Simulation summary

crystal	symmetry	system	theory	remark	substitution energy [eV]
In7P2As4Sb	#8	point defect Si_In (site 7 of 7), substituted fraction x = 1/21	TM	doubtful: it includes the strain energy of another functional's geometry	1.05
delta-Al3Ni2	-	point defect Bi_Ni, substituted fraction x = 1/12	PBEsol	-	4.31
K2MnGeF6	#148	point defect Ag_Ge, substituted fraction x = 1/4	r2SCAN	doubtful: the cell's symmetry or starting geometry may have kept it from a lower structure	0.56
Mg2SiO4	#36	point defect Ru_Mg (4-fold site), substituted fraction x = 1/12	r2SCAN	-	6.38
La8As3Se5	R-3m	Te substituting for Se (site 1 of 3), 1 in 10	r²SCAN+rVV10+SOC	doubtful: it includes the strain energy of another functional's geometry	1.07
SrCa3Zn2	#99	point defect Au_Zn (next to 4 Ca and 4 Sr), substituted fraction x = 1/8	r2SCAN	-	-1.21
K2As3	#69	Rb replacing K (8-fold site), 1 of 12 replaced	vdW-DF-cx	doubtful: it includes the strain energy of another functional's geometry	-0.04
TaIrSi	#62	point defect Ti_Ta, substituted fraction x = 1/8	optPBE-vdW	doubtful: it includes the strain energy of another functional's geometry	-0.69
InGa5AlSb7	#8	point defect Ge_Sb (site 4 of 7), substituted fraction x = 1/21	MACE-MPA-0 (machine-learned potential)	-	0.51
L12 NbIr3	-	point defect Pb_Ir, substituted fraction x = 1/24	LDA	doubtful: it includes the strain energy of another functional's geometry	2.87
ZrS	#129	point defect Bi_Zr, substituted fraction x = 1/16	OFR2	-	3.52
RbNa2Au3Bi2	#166	point defect Cs_Rb, substituted fraction x = 1/4	MACE-MPA-0 (machine-learned potential)	-	0.05
InGa7N8	#6	point defect Mg_Ga (site 2 of 7), substituted fraction x = 1/14	r²SCAN+rVV10	-	1.15
SrZrP2O8	P-1	Se substituting for O (site 7 of 8), 1 in 32	PBEsol	doubtful: the cell isn't fully relaxed	4.47
KCdCO3F	#188	point defect Ba_K, substituted fraction x = 1/6	SCAN+rVV10	doubtful: it includes the strain energy of another functional's geometry	-1.09
Cu2ZnO4	#160	point defect Au_Zn (6-fold site), substituted fraction x = 1/4	r²SCAN+SOC	-	3.54
wurtzite InP	-	point defect Ge_P, substituted fraction x = 1/18	OFR2	doubtful: it includes the strain energy of another functional's geometry	1.58
Sc2Ag3	#139	point defect Cu_Ag (next to 9 Ag and 5 Sc), substituted fraction x = 1/15	PBEsol	-	0.23
AgCoF4	#10	point defect Zn_Co, substituted fraction x = 1/4	vdW-DF-cx	doubtful: it includes the strain energy of another functional's geometry	-1.48
Mg2ZrTiN4	#10	point defect C_N (next to 3 Mg, 1 Ti and 2 Zr), substituted fraction x = 1/16	r2SCAN	-	4.03
Si7C4Ge3	#1	point defect P_C (site 1 of 4), substituted fraction x = 1/8	BEEF-vdW	doubtful: it includes the strain energy of another functional's geometry	0.45
infinite-layer CaCuO2	-	point defect F_O, substituted fraction x = 1/16	optPBE-vdW	doubtful: it includes the strain energy of another functional's geometry	-1.33
Ba5Al5Sn	#187	point defect Cd_Sn, substituted fraction x = 1/4	HSE06	-	1.72
MgTl2SnS4	#121	point defect Ti_Sn, substituted fraction x = 1/4	HSE06	-	-2.71
MgLaAg2	#194	point defect Cd_Ag, substituted fraction x = 1/16	WC	doubtful: it includes the strain energy of another functional's geometry	0.02
K2CaCdSb2	#115	point defect Bi_Cd, substituted fraction x = 1/4	r²SCAN+D4	-	1.45
YScO3	R3	Pb substituting for Sc (site 2 of 2), 1 in 8	PET-OMat-S+D3(BJ) (machine-learned potential)	-	6.62
paraelectric SbSI	-	point defect Cd_Sb, substituted fraction x = 1/8	LDA	doubtful: it includes the strain energy of another functional's geometry	0.86
YIrO4	#14	point defect N_O (site 1 of 4), substituted fraction x = 1/32	MACE-MPA-0 (machine-learned potential)	-	4.22
In3Cu2Co2Sb3	P3m1	Ru substituting for Co (next to 1 Cu, 1 In and 6 Sb), 1 in 6	PBEsol	-	0.03
La2MoO6	P21/c	Nb substituting for Mo, 1 in 4	r²SCAN+rVV10	-	-0.31
hexagonal CdS	-	point defect Re_Cd, substituted fraction x = 1/18	PET-OMat-S (machine-learned potential)	-	4.16